{"formula": "Rh1 V8", "sg": "I4/mmm", "xc": "HISS", "electronic DOS in a window of about ±0.4 eV centered on the Fermi energy [states/eV per atom]": 0.835}
{"formula": "Hf1 Mo1 Pd1 Ti1", "sg": "P4mm", "case": "neutral v_Mo defect, 32-atom cell", "xc": "r²SCAN", "average outward displacement of the defect's nearest neighbors [angstrom]": -0.028, "largest displacement of a host atom [angstrom]": 0.049}
{"formula": "(0 0 1)-oriented Ga2 Ir1 Zr1 surface", "sg": "Cmcm", "case": "12.8 Å film", "xc": "HSE12s", "computed VBM–CBM gap [eV]": 0.0}
{"formula": "Br12 Cs3 Pb4 Rb1", "sg": "Im-3m", "xc": "HSE", "computed VBM–CBM gap [eV]": 2.3}